Computed values

* Ag2 P1 S4 Sb1 (Cm): r²SCAN electron density of states mass 1.9 m_e, effective density of conduction states at 300 K 6.8e+19 per cm³, distance to the next conduction band 0.42 eV, hole mass 1.4 m_e, hole density of states mass 2.6 m_e, effective density of valence states at 300 K 1.1e+20 per cm³
* Cl6 Hg1 Na2 Sn1 (R3): r2SCAN+rVV10 electron density of states mass 2.0 m_e, effective density of conduction states at 300 K 7.3e+19 per cm³, distance to the next conduction band 2.17 eV, hole mass 1.7 m_e, hole density of states mass 4.8 m_e, effective density of valence states at 300 K 2.6e+20 per cm³
* Ag1 Hf1 Li1 Se3 (P2_1/m): r²SCAN electron density of states mass 2.5 m_e, effective density of conduction states at 300 K 9.9e+19 per cm³, distance to the next conduction band 0.19 eV, hole mass 0.68 m_e, hole density of states mass 1.9 m_e, effective density of valence states at 300 K 6.8e+19 per cm³
* Au3 Ce3 Sb4 (I-43d): r2SCAN+rVV10 electron density of states mass 0.35 m_e, effective density of conduction states at 300 K 5.1e+18 per cm³, distance to the next conduction band of its spin 0.00 eV, distance to the conduction bottom of the other spin 0.06 eV, hole mass 9.7 m_e, hole density of states mass 7.3 m_e
* O6 Rb1 (C2/c): r²SCAN electron density of states mass 2.5 m_e, effective density of conduction states at 300 K 1e+20 per cm³, distance to the next conduction band of its spin 0.05 eV, hole mass 8.0 m_e, hole density of states mass 15 m_e, effective density of valence states at 300 K 1.4e+21 per cm³
* H2 Hf1 O4 Rb2 (C2/m): r²SCAN electron density of states mass 0.46 m_e, effective density of conduction states at 300 K 7.9e+18 per cm³, distance to the next conduction band 0.44 eV, hole mass 2.2 m_e, hole density of states mass 6.9 m_e, effective density of valence states at 300 K 4.5e+20 per cm³
* K3CuO3 (P-1): r²SCAN electron density of states mass 16 m_e, effective density of conduction states at 300 K 1.6e+21 per cm³, distance to the next conduction band 0.42 eV, hole mass 8.5 m_e, hole density of states mass 8.1 m_e, effective density of valence states at 300 K 5.8e+20 per cm³
* Ag1 Rb1 S1 (Cmcm): r2SCAN+rVV10 electron density of states mass 0.89 m_e, effective density of conduction states at 300 K 2.1e+19 per cm³, distance to the next conduction band 0.21 eV, hole mass 1.2 m_e, hole density of states mass 1.3 m_e, effective density of valence states at 300 K 3.8e+19 per cm³